Calculated properties

According to r2SCAN+rVV10, a-In₀.₅₂Zn₀.₃₆Sn₀.₁₂O₁.₃₈ (remark: a learned potential made the glass; this method failed its lab check; its conductivities tend to be low) has a Allen-Feldman thermal conductivity (100 K) of 0.450 W/(m K), a Allen-Feldman thermal conductivity (150 K) of 0.590 W/(m K), a Allen-Feldman thermal conductivity (200 K) of 0.686 W/(m K), a Allen-Feldman thermal conductivity (250 K) of 0.751 W/(m K), a Allen-Feldman thermal conductivity (400 K) of 0.849 W/(m K) and a Allen-Feldman thermal conductivity (500 K) of 0.877 W/(m K).

At the r2SCAN+rVV10 level, amorphous Ti51Ta24Te25 oxide (remark: a learned potential made the glass; this method failed its lab check; its conductivities tend to be low) shows a Allen-Feldman thermal conductivity (100 K) of 0.384 W/(m K), a Allen-Feldman thermal conductivity (150 K) of 0.544 W/(m K), a Allen-Feldman thermal conductivity (200 K) of 0.662 W/(m K), a Allen-Feldman thermal conductivity (250 K) of 0.747 W/(m K), a Allen-Feldman thermal conductivity (400 K) of 0.888 W/(m K) and a Allen-Feldman thermal conductivity (500 K) of 0.934 W/(m K).

At the r2SCAN+rVV10 level, a-Sb₀.₂₆Se₀.₅₂S₀.₂₂ (remark: a learned potential made the glass; this method failed its lab check; its conductivities tend to be low) shows a Allen-Feldman thermal conductivity (100 K) of 0.133 W/(m K), a Allen-Feldman thermal conductivity (150 K) of 0.140 W/(m K), a Allen-Feldman thermal conductivity (200 K) of 0.142 W/(m K), a Allen-Feldman thermal conductivity (250 K) of 0.144 W/(m K), a Allen-Feldman thermal conductivity (400 K) of 0.145 W/(m K) and a Allen-Feldman thermal conductivity (500 K) of 0.146 W/(m K).

According to r2SCAN+rVV10, a-SiAlOxNy (Si:Al = 52:48, O:N = 80:20) (remark: a learned potential made the glass; this method failed its lab check; its conductivities tend to be low) has a Allen-Feldman thermal conductivity (100 K) of 0.455 W/(m K), a Allen-Feldman thermal conductivity (150 K) of 0.695 W/(m K), a Allen-Feldman thermal conductivity (200 K) of 0.874 W/(m K), a Allen-Feldman thermal conductivity (250 K) of 1.01 W/(m K), a Allen-Feldman thermal conductivity (400 K) of 1.24 W/(m K) and a Allen-Feldman thermal conductivity (500 K) of 1.32 W/(m K).

According to r2SCAN+rVV10, amorphous Zr54Hf38Ba8 oxide (remark: a learned potential made the glass; this method failed its lab check; its conductivities tend to be low) has a Allen-Feldman thermal conductivity (600 K) of 0.984 W/(m K).

At the r2SCAN+rVV10 level, a-Hf₀.₇₄Si₀.₁₉Al₀.₀₇O₁.₉₆₅ (remark: a learned potential made the glass; this method failed its lab check; its conductivities tend to be low) shows a Allen-Feldman thermal conductivity (100 K) of 0.351 W/(m K), a Allen-Feldman thermal conductivity (150 K) of 0.479 W/(m K), a Allen-Feldman thermal conductivity (200 K) of 0.578 W/(m K), a Allen-Feldman thermal conductivity (250 K) of 0.652 W/(m K), a Allen-Feldman thermal conductivity (400 K) of 0.776 W/(m K) and a Allen-Feldman thermal conductivity (500 K) of 0.817 W/(m K).

At the r2SCAN+rVV10 level, a-Ag₀.₂₁Ge₀.₀₉As₀.₂₃Se₀.₄₇ (remark: a learned potential made the glass; this method failed its lab check; its conductivities tend to be low) shows a Allen-Feldman thermal conductivity (600 K) of 0.191 W/(m K).

At the r2SCAN+rVV10 level, a-In₀.₄₁Si₀.₂₄Ga₀.₂₂Sn₀.₁₃O₁.₆₈₅ (remark: a learned potential made the glass; this method failed its lab check; its conductivities tend to be low) shows a Allen-Feldman thermal conductivity (100 K) of 0.391 W/(m K), a Allen-Feldman thermal conductivity (150 K) of 0.503 W/(m K), a Allen-Feldman thermal conductivity (200 K) of 0.577 W/(m K), a Allen-Feldman thermal conductivity (250 K) of 0.627 W/(m K), a Allen-Feldman thermal conductivity (400 K) of 0.706 W/(m K) and a Allen-Feldman thermal conductivity (500 K) of 0.731 W/(m K).

At the r2SCAN+rVV10 level, a-Ga₀.₅₂Si₀.₂₈W₀.₂O₁.₉₄ (remark: a learned potential made the glass; the cells have voids; this method failed its lab check; its conductivities tend to be low) shows a Allen-Feldman thermal conductivity (600 K) of 0.616 W/(m K).

According to r2SCAN+rVV10, a-HfAlOxNy (Hf:Al = 89:11, O:N = 93:7) (remark: a learned potential made the glass; this method failed its lab check; its conductivities tend to be low) has a Allen-Feldman thermal conductivity (100 K) of 0.398 W/(m K), a Allen-Feldman thermal conductivity (150 K) of 0.556 W/(m K), a Allen-Feldman thermal conductivity (200 K) of 0.681 W/(m K), a Allen-Feldman thermal conductivity (250 K) of 0.774 W/(m K), a Allen-Feldman thermal conductivity (400 K) of 0.927 W/(m K) and a Allen-Feldman thermal conductivity (500 K) of 0.975 W/(m K).

According to r2SCAN+rVV10, a-Ge₀.₃₆Te₀.₆₄ (remark: a learned potential made the glass; this method failed its lab check; its conductivities tend to be low) has a Allen-Feldman thermal conductivity (100 K) of 0.136 W/(m K), a Allen-Feldman thermal conductivity (150 K) of 0.141 W/(m K), a Allen-Feldman thermal conductivity (200 K) of 0.143 W/(m K), a Allen-Feldman thermal conductivity (250 K) of 0.144 W/(m K), a Allen-Feldman thermal conductivity (400 K) of 0.145 W/(m K) and a Allen-Feldman thermal conductivity (500 K) of 0.145 W/(m K).

At the r2SCAN+rVV10 level, a-Si₀.₇₅Na₀.₂₅O₁.₆₂₅ (remark: a learned potential made the glass; this method failed its lab check; its conductivities tend to be low) shows a Allen-Feldman thermal conductivity (600 K) of 1.06 W/(m K).

According to r2SCAN+rVV10, a-As₀.₂₂Se₀.₄₉S₀.₂₉ (remark: a learned potential made the glass; this method failed its lab check; its conductivities tend to be low) has a Allen-Feldman thermal conductivity (100 K) of 0.123 W/(m K), a Allen-Feldman thermal conductivity (150 K) of 0.129 W/(m K), a Allen-Feldman thermal conductivity (200 K) of 0.132 W/(m K), a Allen-Feldman thermal conductivity (250 K) of 0.133 W/(m K), a Allen-Feldman thermal conductivity (400 K) of 0.134 W/(m K) and a Allen-Feldman thermal conductivity (500 K) of 0.135 W/(m K).

At the r2SCAN+rVV10 level, a-Ge₀.₄₇As₀.₁₆Se₀.₃₇ (remark: a learned potential made the glass; this method failed its lab check; its conductivities tend to be low) shows a Allen-Feldman thermal conductivity (100 K) of 0.188 W/(m K), a Allen-Feldman thermal conductivity (150 K) of 0.203 W/(m K), a Allen-Feldman thermal conductivity (200 K) of 0.210 W/(m K), a Allen-Feldman thermal conductivity (250 K) of 0.213 W/(m K), a Allen-Feldman thermal conductivity (400 K) of 0.217 W/(m K) and a Allen-Feldman thermal conductivity (500 K) of 0.218 W/(m K).

According to r2SCAN+rVV10, a-Zn–Ga–Al–O (24.2 at.% Zn, 13 at.% Ga, 7.6 at.% Al and 55.2 at.% O) (remark: a learned potential made the glass; this method failed its lab check; its conductivities tend to be low) has a Allen-Feldman thermal conductivity (100 K) of 0.440 W/(m K), a Allen-Feldman thermal conductivity (150 K) of 0.569 W/(m K), a Allen-Feldman thermal conductivity (200 K) of 0.655 W/(m K), a Allen-Feldman thermal conductivity (250 K) of 0.715 W/(m K), a Allen-Feldman thermal conductivity (400 K) of 0.809 W/(m K) and a Allen-Feldman thermal conductivity (500 K) of 0.839 W/(m K).

According to r2SCAN+rVV10, a-SiMgOxNy (Si:Mg = 77:23, O:N = 68:32) (remark: a learned potential made the glass; this method failed its lab check; its conductivities tend to be low) has a Allen-Feldman thermal conductivity (100 K) of 0.467 W/(m K), a Allen-Feldman thermal conductivity (150 K) of 0.700 W/(m K), a Allen-Feldman thermal conductivity (200 K) of 0.870 W/(m K), a Allen-Feldman thermal conductivity (250 K) of 0.993 W/(m K), a Allen-Feldman thermal conductivity (400 K) of 1.21 W/(m K) and a Allen-Feldman thermal conductivity (500 K) of 1.29 W/(m K).

According to r2SCAN+rVV10, a-Zn₀.₇₈W₀.₁₅In₀.₀₇O₁.₃₃₅ (remark: a learned potential made the glass; this method failed its lab check; its conductivities tend to be low) has a Allen-Feldman thermal conductivity (600 K) of 0.791 W/(m K).

At the r2SCAN+rVV10 level, a-In₀.₇₉Sn₀.₁₃Ga₀.₀₈O₁.₅₆ (remark: a learned potential made the glass; this method failed its lab check; its conductivities tend to be low) shows a Allen-Feldman thermal conductivity (600 K) of 0.903 W/(m K).

According to r2SCAN+rVV10, a-Si₀.₉₁O₀.₀₉ (density 2.335 g/cm³) (remark: a learned potential made the glass; this method failed its lab check; its conductivities tend to be low) has a Allen-Feldman thermal conductivity (600 K) of 0.810 W/(m K).

According to r2SCAN+rVV10, a-Ge₀.₁₉Te₀.₁₂Se₀.₄₇S₀.₂₂ (remark: a learned potential made the glass; this method failed its lab check; its conductivities tend to be low) has a Allen-Feldman thermal conductivity (600 K) of 0.126 W/(m K).

At the r2SCAN+rVV10 level, amorphous Si70Al30 oxynitride with 35% N (remark: a learned potential made the glass; this method failed its lab check; its conductivities tend to be low) shows a Allen-Feldman thermal conductivity (600 K) of 1.42 W/(m K).

At the r2SCAN+rVV10 level, amorphous Si15Ge5Se80 (remark: a learned potential made the glass; this method failed its lab check; its conductivities tend to be low) shows a Allen-Feldman thermal conductivity (100 K) of 0.111 W/(m K), a Allen-Feldman thermal conductivity (150 K) of 0.117 W/(m K), a Allen-Feldman thermal conductivity (200 K) of 0.121 W/(m K), a Allen-Feldman thermal conductivity (250 K) of 0.122 W/(m K), a Allen-Feldman thermal conductivity (400 K) of 0.125 W/(m K) and a Allen-Feldman thermal conductivity (500 K) of 0.125 W/(m K).

At the r2SCAN+rVV10 level, a-Zr₀.₅₂Y₀.₄₈O₁.₇₆ (remark: a learned potential made the glass; this method failed its lab check; its conductivities tend to be low) shows a Allen-Feldman thermal conductivity (100 K) of 0.495 W/(m K), a Allen-Feldman thermal conductivity (150 K) of 0.693 W/(m K), a Allen-Feldman thermal conductivity (200 K) of 0.826 W/(m K), a Allen-Feldman thermal conductivity (250 K) of 0.916 W/(m K), a Allen-Feldman thermal conductivity (400 K) of 1.05 W/(m K) and a Allen-Feldman thermal conductivity (500 K) of 1.09 W/(m K).

At the r2SCAN+rVV10 level, amorphous Ge78Pb22 oxide (remark: a learned potential made the glass; this method failed its lab check; its conductivities tend to be low) shows a Allen-Feldman thermal conductivity (600 K) of 0.506 W/(m K).